DFT results

Si2H6 adsorbed on Si(111), with one H on each top Si atom, coverage 0.87 per nm², intact by r2SCAN+rVV10 → vacuum level shift on adsorption 0.01 eV